DFT results

Q: What does DFT-r2SCAN give for IrY₆Ge₂ (space group #189)?
A: The average Y Bader charge is 1.40 e, the average Ir Bader charge is -3.57 e and the average Ge Bader charge is -2.40 e.

Q: What does r2SCAN+U give for NpRbCsO₄ (space group #107)?
A: The average Cs Bader charge is 0.85 e, the average Rb Bader charge is 0.86 e, the average Np Bader charge is 2.81 e and the average O Bader charge is -1.13 e.

Q: What does r2SCAN+rVV10 give for Cs13Nb2In6As10 (space group P-1)?
A: The average Cs Bader charge is 0.71 e, the average Nb Bader charge is 1.24 e, the average In Bader charge is 0.15 e and the average As Bader charge is -1.26 e.

Task: estimate the r2SCAN+U+rVV10 result for Mn₂AgRbBr₈ (space group #147).
Answer: average Rb Bader charge 0.88 e, average Ag Bader charge 0.70 e, average Mn Bader charge 1.32 e and average Br Bader charge -0.53 e

Q: What does r2SCAN+rVV10 give for ZrPdBaTe₃ (space group #11)?
A: The average Ba Bader charge is 1.35 e, the average Pd Bader charge is -0.37 e, the average Zr Bader charge is 1.75 e and the average Te Bader charge is -0.91 e.

Task: estimate the r2SCAN+rVV10 result for In₄SeS₃ (space group #31).
Answer: average In Bader charge 0.96 e, average Se Bader charge -0.88 e and average S Bader charge -0.99 e

Q: What does r2SCAN+U give for Ir₂CuO₆ (space group #150)?
A: The average Cu Bader charge is 1.36 e, the average Ir Bader charge is 2.02 e and the average O Bader charge is -0.90 e.

Q: What does DFT-r2SCAN give for LaYCuSi3 (space group Fmmm)?
A: The average La Bader charge is 1.41 e, the average Y Bader charge is 1.68 e, the average Cu Bader charge is -0.75 e and the average Si Bader charge is -0.78 e.

Q: What does DFT-r2SCAN give for Th₄P₃S (space group #166)?
A: The average Th Bader charge is 1.86 e, the average P Bader charge is -1.93 e and the average S Bader charge is -1.66 e.

Task: estimate the DFT-r2SCAN result for Al₂Ti₂Mg (space group #127).
Answer: average Ti Bader charge 0.76 e and average Al Bader charge -1.43 e

Q: What does DFT-r2SCAN give for iron tetraboride (space group #194)?
A: The average Fe Bader charge is 0.41 e and the average B Bader charge is -0.10 e.

Task: estimate the r2SCAN+rVV10 result for BaTl₃Rb₃I₈ (space group #166).
Answer: average Rb Bader charge 0.82 e, average Tl Bader charge 0.60 e, average Ba Bader charge 1.49 e and average I Bader charge -0.72 e

Task: estimate the DFT-r2SCAN result for Rh₅NpCaP₂ (space group #123).
Answer: average Ca Bader charge 1.43 e, average Np Bader charge 1.44 e, average Rh Bader charge -0.46 e and average P Bader charge -0.27 e

Task: estimate the DFT-r2SCAN result for InRhBa₃ (space group #12).
Answer: average Ba Bader charge 1.01 e, average Rh Bader charge -1.63 e and average In Bader charge -1.41 e

Q: What does r2SCAN+rVV10 give for SnGe₂Se₃ (space group #156)?
A: The average Sn Bader charge is 0.88 e, the average Ge Bader charge is 0.69 e and the average Se Bader charge is -0.75 e.

Q: What does DFT-r2SCAN give for PtSrBa₁₄ (space group #38)?
A: The average Ba Bader charge is 0.18 e, the average Sr Bader charge is -0.40 e and the average Pt Bader charge is -2.07 e.

Task: estimate the DFT-r2SCAN result for Sn₁₂Au₆Ge (space group #148).
Answer: average Au Bader charge -0.99 e, average Sn Bader charge 0.52 e and average Ge Bader charge -0.34 e

Q: What does DFT-r2SCAN give for CrTa₁₂ (space group #166)?
A: The average Ta Bader charge is 0.04 e and the average Cr Bader charge is -0.45 e.

Task: estimate the DFT-r2SCAN result for Ni3Cu4Zn2 (space group C2/m).
Answer: average Ni Bader charge -0.13 e, average Cu Bader charge -0.03 e and average Zn Bader charge 0.27 e

Task: estimate the r2SCAN+rVV10 result for Cd₃TeS₂ (space group #43).
Answer: average Cd Bader charge 0.83 e, average Te Bader charge -0.63 e and average S Bader charge -0.93 e

Q: What does DFT-r2SCAN give for Pt₄La₂Ca₃ (space group #14)?
A: The average Ca Bader charge is 1.33 e, the average La Bader charge is 1.50 e and the average Pt Bader charge is -1.75 e.

Q: What does r2SCAN+U give for SnCrMgLaO₆ (space group #7)?
A: The average La Bader charge is 2.14 e, the average Mg Bader charge is 1.77 e, the average Cr Bader charge is 1.88 e, the average Sn Bader charge is 2.53 e and the average O Bader charge is -1.39 e.

Q: What does DFT-r2SCAN give for PtLa₂Ge₆ (space group #12)?
A: The average La Bader charge is 1.50 e, the average Pt Bader charge is -1.12 e and the average Ge Bader charge is -0.31 e.

Task: estimate the DFT-r2SCAN result for Ni₃La₃Si₂ (space group #62).
Answer: average La Bader charge 1.23 e, average Ni Bader charge -0.94 e and average Si Bader charge -0.45 e